Computed values

DFT-r2SCAN gives Ni2In-type CaF2 (P63/mmc) an energy relative to the fluorite structure of 191.2 meV/atom.